Computed values

compound; space group; system; method; remark; result
am-In₂O₃; -; "O atom (bonded to 4 In; 3.39 Å from the defect) at interstitial H (charge +1; as a hydroxyl; nearest metals In at 2.5 Å, In at 2.5 Å, In at 2.6 Å, In at 2.7 Å and In at 2.8 Å)"; LAK on r2SCAN geometries; "such values missed their lab check; a learned potential made the glass"; NQCC C_Q for ¹⁷O -1.97 MHz
CHCOH* → CCOH* + H* on Ru(0001); -; -; rev-vdW-DF2; -; "carbon-hydrogen distance in the activated complex (bond being broken) 1.62 Å; imaginary frequency of the transition state (magnitude, rigid slab) 922 cm^-1; net Bader charge on the adsorbate in the activated complex -0.66 e; ZPVE correction to the forward barrier height -0.14 eV"
amorphous In-Ga-Zn oxide (In:Ga:Zn = 1:2:1); -; "Ga atom (bonded to 5 O; 3.95 Å from the defect) at interstitial H (charge +1; as a hydroxyl; nearest metals Zn at 2.4 Å, In at 2.6 Å, In at 2.6 Å, Ga at 2.9 Å and Ga at 3.0 Å)"; DFT-r2SCAN; "not checked against measurements; a learned potential made the glass; without the cell's charged background, about 0.2 eV higher per unit of positive charge; with the core hole its sign may differ"; "initial-state gallium 1s core-electron binding energy minus its mean value in the film without defects 0.14 eV; Ga 1s BE shift (initial state only, same atom, defective minus pristine) -0.07 eV"
cubic yttrium oxide; Ia3̄, cubic; interstitial C; DD-RSH-CAM; "a lower state may be missing; a charge may not be stable; the host's gap may be too wide; this method missed its lab check"; "(2+/+) level relative to the valence band maximum 4.40 eV; (2+/+) level's depth below the conduction band minimum 2.68 eV; (+/0) level relative to the valence band maximum 4.61 eV; (+/0) level's depth below the conduction band minimum 2.47 eV; (0/-) level relative to the valence band maximum 4.80 eV; (0/-) level's depth below the conduction band minimum 2.28 eV"
OH-terminated amorphous SiO₂ (4.1 OH nm⁻²); -; "reaction [C2H3O2]* + RuCp2 → C5H5* + [C2H3O2]Ru(C5H5) (RuCp2 = bis(cyclopentadienyl)ruthenium) at a full inhibitor layer of acetic acid (bound by AcOH + OH* → C2H3O2* + H2O; 3.4 per nm²), lateral cell area: 1.45 nm²"; ωB97M-V//r2SCAN+rVV10; "not checked against measurements; one patch of a glass that a learned potential made; the slab has a lower form"; reaction energy to the adsorbed products, relative to the separated reactants 1.34 eV
Ti(N(CH3)2)2Cl2 adsorbed on Si-terminated C54-TiSi2(111); -; -; r2SCAN+rVV10//rev-vdW-DF2; the same calculation in rev-vdW-DF2 missed its lab check on binding energies; "harmonic free energy of adsorption at 10 Pa and 200 °C -0.10 eV; harmonic free energy of adsorption at 10 Pa and 300 °C 0.25 eV; harmonic free energy of adsorption at 10 Pa and 400 °C 0.59 eV"
copper (Cu); Fm3̄m, cubic; freestanding 0.21-nm-thick (111)-oriented thin film, number of atomic layers N = 1; RPBE on rescaled r2SCAN geometries; not checked against measurements; "energy per atom relative to the bulk crystal at 0 K 0.661 eV per atom; (E − E_bulk)/A at 0 K (A the nominal surface area) 0.91 J/m2"
Si(111) surface with each topmost Si atom capped by one CH₃; -; "O atom (in H2O, which has no bond to the surface; bonded to 2 H) of reacted H2O2 (split into H2O (with no bond to the surface) and O (on Si)), adsorption density 0.87 nm⁻²"; HSE06 ΔSCF on r2SCAN+rVV10 geometries; "other products may be lower; less sure, as electrons probably drifted into a level that the hole pulls down"; O 1s XPS peak position on a binding-energy scale zeroed at the adsorbate-free surface's vacuum level and calibrated with one measured line 537.99 eV
hydroxylated m-HfO₂(1̄11) (2.3 terminal OH nm⁻², 2.3 bridging OH nm⁻²); -; reaction O-H* + HfCp2Cl2 → O-Hf(C5H5)2Cl* + HCl (first ligand exchange), 1.31 nm² slab cell; r2SCAN+rVV10; "this method missed its lab check on barriers; a higher saddle may lie on the way; a lower path may exist; no saddle was found; the reference surface relaxed to a lower form; the surface rearranged as it relaxed"; E_a (relative to the path's starting point) 1.70 eV
amorphous In-Zn oxide (In:Zn = 5:1); -; "O atom (bonded to 3 In and 1 Zn; 3.90 Å from the defect) at interstitial H (charge -1; as a hydroxyl; nearest metals In at 2.4 Å, In at 2.7 Å, In at 2.7 Å, In at 2.7 Å and In at 2.8 Å)"; LAK on r2SCAN geometries; "such values missed their lab check; a learned potential made the glass; it may ionize in a larger cell; metals trap two of the electrons, and in HSE06 such forms are almost never as stable as charge +1"; NQCC C_Q for ¹⁷O 2.51 MHz
Al(CH₃)₃* + MoO₂I₂* → Al(CH₃)₃I* + MoO₂I* on Mo(110); -; -; harmonic transition-state theory on r2SCAN+rVV10//rev-vdW-DF2; "the same calculation in rev-vdW-DF2 missed its lab check on barriers; close to its periodic image, so may depend on the cell's size; only an estimate, as no saddle converged"; "log10 of the forward reaction rate per site in s⁻¹ at unit coverages and 200 °C -1.1; log10 of the forward reaction rate per site in s⁻¹ at unit coverages and 300 °C 1.5; log10 of the forward reaction rate per site in s⁻¹ at unit coverages and 400 °C 3.3"
aqueous equilibrium [GeF3(OH)2]⁻ + HF ⇌ [GeF4(OH)(H2O)]⁻; -; -; PBE0-D3(BJ)/SMD//B3LYP-D4 with no outer waters; not checked against measurements, and ωB97M-V/SMD's mean absolute error on binding constants is 8.1 log units; log10 equilibrium constant (25 °C) 2.7
an isolated pair of neutral Mg and Hf atoms; -; lowest electronic state found, head-on collision, by centre-of-mass energy; scalar-relativistic CCSD(T); not checked against measurements; "apsis of the collision at 300 eV 0.754 Å; apsis of the collision at 1000 eV 0.535 Å; apsis of the collision at 3000 eV 0.3692 Å"
atomic H adsorbed on chlorinated α-Al2O3(0001), with 5.1 terminal Cl and 5.1 bridging OH per nm²; -; coverage 0.73 per nm²; r2SCAN+rVV10; -; "distortion energy of the surface on adsorption 0.11 eV; interaction energy between the deformed adsorbate and the deformed surface -0.33 eV; nonlocal dispersion contribution to the adsorption energy -0.05 eV; ΔE_ZPE on adsorption 0.11 eV; maximum adsorbate vibrational wavenumber (harmonic approximation) 877 cm^-1"
HF₂⁻ attack on SiHF₂-H in water leading to Si–H cleavage; -; plus 3 explicit H2O, etchant conc. 1 M, proceeding associatively; LC-ωPBE-D3(BJ)/SMD//B3LYP-D4; "this method missed its lab check; no saddle was found, so a constrained structure stands in for it; in ωB97M-V/SMD it lies below a neighboring minimum, so is no barrier from that side"; Gibbs free energy of the first transition state (Si-F bond formation) relative to the separated reactants at 25 °C 27.0 kJ mol⁻¹
single gas-phase pair of neutral Sr and Pd atoms; -; lowest potential curve found, separated-atom asymptote set to zero; scalar-relativistic MP2; "not checked against measurements; less sure, as one determinant describes the pair poorly"; interatomic potential energy U(r) at r = 0.7 Å 867.6 eV
amorphous In-Ga-Zn oxide (In:Ga:Zn = 1:1:4); -; "Zn atom (with a share of the trapped electrons; neighbours O at 1.92, 1.98 and 2.05 Å; nearest metal In at 2.58 Å; 2.47 Å from the defect) at interstitial H (charge -1; as a hydroxyl; nearest metals Zn at 2.4 Å, Zn at 2.5 Å, Ga at 2.5 Å, Ga at 2.8 Å and In at 3.2 Å)"; DFT-r2SCAN; "a learned potential made the glass; it may ionize in a larger cell; metals trap two of the electrons, and in HSE06 such forms are almost never as stable as charge +1; includes a lasting rearrangement of the glass"; increase in s-electron count within the atomic sphere relative to the same atom without the defect 0.06
(Li, Al)-codoped w-ZnO with Li on 16.7% and Al on 16.7% of cation sites; -; fully relaxed Zn₃₂Li₈Al₈O₄₈ supercell, one special quasi-random structure; r2SCAN+rVV10; -; "ECN of O 3.7; average bond length of O 1.908 Å"
lead-doped ZrO₂, antipolar orthorhombic phase (Pbca), 3.12% of cation sites doped, 1.56% of oxygen sites vacant as compensation; -; fully relaxed Zr₃₁PbO₆₃ supercell, one special quasi-random structure; DFT (LDA); not checked against measurements; "shortest pseudocubic lattice parameter 4.980 Å; middle pseudocubic lattice parameter 5.051 Å; long-axis lattice parameter of the pseudocubic cell 5.225 Å"
clean Ge-terminated Si(001)-(2×1); -; reaction Si (adatom) + Ge (top layer) → Si (top layer) + Ge (adatom) (an adatom's exchange into the top layer), 2.36 nm² slab cell; RPBE//r2SCAN+rVV10; not checked against measurements; "reaction energy ΔE -0.16 eV; ΔE_r to the product at the lowest-energy site found -0.32 eV"
single gas-phase pair of neutral Cl and Ar atoms; -; energetically lowest electronic state obtained; scalar-relativistic r2SCAN; -; "relative energy E_rel of the second-lowest vs. the lowest electronic configuration found at 0.15 Å 0.96 eV; relative energy E_rel of the second-lowest vs. the lowest electronic configuration found at 0.2 Å 0.81 eV; relative energy E_rel of the second-lowest vs. the lowest electronic configuration found at 0.25 Å 0.29 eV; relative energy E_rel of the second-lowest vs. the lowest electronic configuration found at 0.3 Å 0.15 eV; relative energy E_rel of the second-lowest vs. the lowest electronic configuration found at 0.35 Å 0.52 eV; relative energy E_rel of the second-lowest vs. the lowest electronic configuration found at 0.4 Å 0.11 eV"
H₂S adsorbed on InP(100)-(2×2), ending in P dimers with one H each; -; molecular adsorbate, areal density 0.72 nm⁻²; r2SCAN+rVV10; -; "adsorbate net charge from Bader analysis -0.01 e; E_vac(after adsorption) − E_vac(before adsorption) -0.16 eV"
GaN (space group P6_3mc) doped with 9.2×10²⁰ cm⁻³ of O replacing 2.08% of the N atoms; -; neutral dopants on a regular lattice, r2SCAN cell of the dopant-free crystal, SOC off; HSE06 on r2SCAN geometries; not checked against measurements; Fermi energy above the conduction band edge for jellium doping of the pure host to the same electron density 1.187 eV
solid Al(C2H6Te)Br3 (C2H6Te has SMILES C[Te]C); -; molecular crystal, space group Pbcm, 4 formula units per primitive cell; rev-vdW-DF2; -; "d_avg(Al–Br) 2.315 Å; d_avg(Al–Te) 2.718 Å; closest approach of bromine and hydrogen atoms in different molecules 2.95 Å; closest approach of bromine and carbon atoms in different molecules 3.62 Å; nearest C–C distance between neighbouring molecules 3.58 Å; closest approach of tellurium and aluminum atoms in different molecules 4.16 Å"
3C-silicon carbide; F4̄3m, cubic; Zr incorporated on the Si sublattice, charge state q = 0; r2SCAN + T-matrix; not checked against measurements; ν_res for phonon scattering 4.6 THz
a proton bound to O at the 180° domain wall on (010) in polar orthorhombic (Pca21) HfO2; -; with the tetragonal pattern kept and the polar layers in register, charge +1, defect at (0.25, 0.75, 0.25) of the non-polar parent's cell, 3-fold O site, one defect per 53 Å² of wall, wall moving with oxygen staying in its cation tetrahedron; r2SCAN on r2SCAN+rVV10 geometries; not checked against measurements; DW migration barrier, defect-free, same wall area 0.282 eV
Mo on Zr's site in free-standing monolayer 1T-ZrSe2; -; -; dielectric-dependent range-separated hybrid r2SCAN; "the defect holds the carrier little better than the perfect sheet does; such values missed their lab check"; "(2+/+) level relative to the valence band maximum -0.07 eV; (2+/+) level's depth below the conduction band minimum 1.89 eV; vacuum-aligned ε(+2/+1) -6.57 eV"
SrAg₂; Imma, orthorhombic; r2SCAN-relaxed structure, a < b < c; DFT-PBEsol; -; specific Sharvin conductance, (111) plane 0.433 ×10¹⁵ S/m²
SiHI₃(ads) → SiHI₂(ads) + I(ads) on CoSi(100) with mixed Co/Si termination; -; -; harmonic transition-state theory on r2SCAN+rVV10//rev-vdW-DF2; "the same calculation in rev-vdW-DF2 missed its lab check on barriers; an adsorbate has partly split; the barrier may be too low, as DFT didn't follow the whole path; it probably has a faster way to split; the slab's lower magnetic state isn't used"; "log10 of the forward rate constant in s⁻¹ at 200 °C 9.6; log10 of the forward rate constant in s⁻¹ at 300 °C 10.1; log10 of the forward rate constant in s⁻¹ at 400 °C 10.4"
zinc blende gallium arsenide; F4̄3m, cubic; I incorporated on the As sublattice, defects of charge +2 at 1 × 10²⁰ cm⁻³, no scattering by free electrons or holes; HSE06 (partly with r2SCAN force constants) + T-matrix and Boltzmann transport; the same calculation in r2SCAN missed its lab check on dopants that give free carriers; LTC at room temperature with the defect modelled solely by its mass difference ΔM 39.3 W/m·K
HCl adsorbate on a tetragonal MoSi₂(112) slab with Si termination and a pre-existing N adlayer of 9.7 atoms nm⁻²; -; simulation cell of 1.24 nm² in the surface plane; rev-vdW-DF2; "the surface itself rearranges; an adsorbed state may be short-lived; only a state on top of the layer, and a chemisorbed one may have been missed; the layer has a lower arrangement that the search missed; may include a further rebuilding of the surface"; "q_ads (Bader) -0.08 e; work function shift upon adsorption 0.43 eV; wavenumber of the stiffest harmonic adsorbate mode 1932 cm^-1"
hydroxylated monoclinic ZrO2(-111), with 4.5 bridging OH per nm²; -; "reaction O-H* + Ru(EtCp)2 → O-Ru(EtCp)* + EtCpH (Ru(EtCp)2 = bis(ethylcyclopentadienyl)ruthenium) at a full inhibitor layer of butylphosphonic acid (bound by BuPO3H2 + OH* → PC4H10O3* + H2O; 4.5 per nm²), less one molecule per cell,, 1.33 nm² cell, gas at 10 Pa"; transition-state theory on optB88-vdW//r2SCAN+rVV10; "not checked against measurements; from a constrained structure, not a true saddle; the reference layer relaxed to a lower form; with estimated vibrations"; log10 of the forward rate constant from the adsorbed state (s⁻¹) at 250 °C -38.9